Simulation summary

When BaSrCu$_4$V$_4$O$_{16}$ (I$\bar{4}$2d) is calculated with r2SCAN+U, the bulk modulus is 67 GPa. We ran r²SCAN on Zr$_4$SiC$_3$ (Cmcm) and found that its bulk modulus is 192 GPa. When the magnesium niobium nitride MgNbN$_2$ (R$\bar{3}$m) is calculated with r²SCAN, the bulk modulus is 227 GPa. When Y$_2$GeO$_5$ (C2/c) is calculated with r²SCAN, the bulk modulus is 84 GPa. When the lithium hafnium sulfide LiHf$_3$S$_6$ (P$\bar{3}$m1) is calculated with r2SCAN+rVV10, the bulk modulus is 46 GPa. When Ti$_4$CN$_3$ (R$\bar{3}$m) is calculated with r2SCAN+rVV10, the bulk modulus is 292 GPa. We ran r²SCAN on ThPd intermetallic (Pnma) and found that its bulk modulus is 106 GPa. We ran r²SCAN on Sc$_2$Ag$_3$ intermetallic (I4/mmm) and found that its bulk modulus is 94 GPa.